formula & system & functional & remark & final-state energy EFS measured from the neutral passivated site and gas-phase HF at infinite separation [eV] \\
\hline
As DB (backed by 2 Ga) near the Al2O3/GaAs(001) interface (As-terminated GaAs) & 0.7 Å into the GaAs from interface 1, the upper As-terminated (001) face of GaAs against Al2O3, total charge 0, reaction: among the atoms of As-H + HF, a step that breaks As-H and F-H and forms As-As and H-H & HISS & one path at one site in one model; not checked against measurements & -1.53 \\